DFT results

- tetragonal PrRh2P2 (space group P4/nmm): r²SCAN (remark: 4f moments left out) magnetic moment 0.00 Bohr magnetons per atom
- YSbS (space group I4/mmm): r2SCAN+rVV10 magnetic moment 0.00 Bohr magnetons per atom